DFT results

We ran PBEsol on Pt7In (No. 225) and found that its density of states N(E) averaged over approximately EF ± 0.4 eV is 1.013 states/eV per atom. When a neutral zirconium vacancy (site 1 of 2) in Zr2WMoC4 (No. 10) (periodic cell with 32 atoms) is calculated with r²SCAN, the density of states N(E) averaged over approximately EF ± 0.4 eV is 0.302 states/eV per atom. We ran HSE06 on a neutral gallium antisite on the aluminum site (next to 7 Al and 5 Ga) in Ga5Al7 (No. 12) (periodic cell with 36 atoms) and found that its density of states N(E) averaged over approximately EF ± 0.4 eV is 0.379 states/eV per atom. We ran r2SCAN+rVV10 on Fe5CoPd2Pt2 (No. 25) and found that its density of states N(E) averaged over approximately EF ± 0.4 eV is 0.697 states/eV per atom, its spin polarization ratio near the Fermi energy is -65.34 % and its maximum atom-resolved spin moment is 3.322 Bohr magnetons. When titanium replacing iron in Fe2O3 (No. 167) (substituted fraction x = 1/16) is calculated with PBEsol (remark: doubtful: the cells may be in different spin or electronic states, so their differences needn't come from the stated change), the density of states N(E) averaged over approximately EF ± 0.4 eV is 0.704 states/eV per atom. When zirconium replacing vanadium in Sc2VRh5B2 (No. 127) (substituted fraction x = 1/4) is calculated with rev-vdW-DF2+SOC, the density of states N(E) averaged over approximately EF ± 0.4 eV is 0.537 states/eV per atom, the total spin magnetic moment of the cell is 2.442 Bohr magnetons, the maximum atom-resolved spin moment is 0.927 Bohr magnetons and the largest orbital moment magnitude on any atom is 0.032 Bohr magnetons. When lithium replacing manganese in L12 MnNi3 (substituted fraction x = 1/8) is calculated with r²SCAN, the density of states N(E) averaged over approximately EF ± 0.4 eV is 0.695 states/eV per atom, the spin polarization ratio near the Fermi energy is -33.25 %, the total spin magnetic moment of the cell is 40.1 Bohr magnetons and the maximum atom-resolved spin moment is 3.646 Bohr magnetons. We ran GFN1-xTB (tight binding) on W2TiMoSe8 (No. 25) (remark: doubtful: it relaxed to a cell whose proportions differ from the given one's by over 8%) and found that its density of states N(E) averaged over approximately EF ± 0.4 eV is 0.438 states/eV per atom. We ran PBEsol on selenium replacing sulfur (6-fold site) in RaCrS2 (No. 129) (substituted fraction x = 1/16) and found that its density of states N(E) averaged over approximately EF ± 0.4 eV is 0.230 states/eV per atom, its spin polarization ratio near the Fermi energy is 67.77 %, its total spin magnetic moment of the cell is 31.81 Bohr magnetons and its maximum atom-resolved spin moment is 3.331 Bohr magnetons. When a neutral cobalt vacancy (site 1 of 3) in YCo3 (No. 12) (periodic cell with 36 atoms) is calculated with PBEsol, the density of states N(E) averaged over approximately EF ± 0.4 eV is 1.336 states/eV per atom, the spin polarization ratio near the Fermi energy is -53.92 %, the total spin magnetic moment of the cell is 28.34 Bohr magnetons and the maximum atom-resolved spin moment is 1.444 Bohr magnetons. When a neutral Pd-on-Sn antisite in Pd8AuSn2 (Immm) (33-atom cell) is calculated with r²SCAN, the density of states N(E) averaged over approximately EF ± 0.4 eV is 0.581 states/eV per atom. When Bi substituting for Si (site 3 of 3) in Ca2PtPd3Si4 (C222) (1 in 12) is calculated with PBEsol, the density of states N(E) averaged over approximately EF ± 0.4 eV is 0.430 states/eV per atom.